Q: What does HSE06 on r²SCAN geometries give for interstitial silver atom at a 90° Shockley partial dislocation in cubic Ge (Fd-3m) (Burgers vector 1/6⟨112⟩, line along ⟨110⟩, glide plane (111), core structure: glide set, with the double-period reconstruction, one defect per 16.1 Å of line) (remark: not checked against measurements; an electronic state is unsure)?
A: The lowest-formation-energy charge state in the dislocation core, EF at midgap is 1 e, the stable q (bulk site, EF − EV = Eg/2) is 1 e and the +1/-1 charge-state transition energy at the dislocation core, referenced to the bulk valence band edge is 0.52 eV.